First-principles data

With HSE, we obtain for SrNiRuGe2 (space group #119) (-1.5% biaxial strain in the (001) plane) (remark: without LO-TO splitting) a highest optical phonon frequency at Γ of 299 cm^-1. Calculations on NaLuSb2O6 (space group R3) with GAM yield an effective mass of electrons of 0.50 mₑ. Calculations on AlAsSiSe (space group #156) with TASK yield a mh* (harmonic average over directions) of 0.540 mₑ. Calculations on TaNi4Cu (space group F-43m) with GGA-PBEsol yield an electron-phonon resistivity at 300 K of 33.4 μΩ cm. Calculations on SrLa2Hg3 (space group #123) (+3% shear strain between [100] and [001]) with PET-MAD-S 1.6 (machine-learned potential) (remark: without LO-TO splitting) yield a highest optical phonon frequency at Γ of 114 cm^-1. Calculations on Ca4In (space group #87) with GGA-PBEsol (remark: doubtful) yield a near-Fermi-level density of states (DOS, window half-width ≈ 0.2 eV) of 0.917 states/eV per atom. With GGA-PBEsol, we obtain for HfZr2Pd (space group #123) an incompressibility of 127 GPa. Calculations on NiPdIn4 (space group P4/mmm) with GGA-PBEsol yield an E_f of -0.28 eV per atom.